DFT results

Within OFR2, vanadium on the Mo site (next to 2 Mo, 6 Si and 4 Ta) in Mo2 Si4 Ta1 Ti1 [Pmm2] (1/8 substitution) (remark: doubtful: it includes the strain energy of another functional's geometry) is found to have a substitution energy of -0.28 eV.